Simulation summary

Compound	Space group	Theory	min. optical phonon freq. at Γ (imag. as negative) [1/cm]
Pb1 S1	P63mc	r²SCAN+rVV10	31.80